Within DD-r2SCANH with spin-orbit coupling, barium gold selenide (BaAu<sub>2</sub>Se<sub>2</sub>) (#12) is found to have an excess of the least direct gap over the band gap by DD-r2SCANH of 0.00 eV.
Lu<sub>3</sub>CuSiS<sub>7</sub> (#173) was studied in DD-r2SCANH with spin-orbit coupling, where its excess of the least direct gap over the band gap by DD-r2SCANH equals 0.03 eV.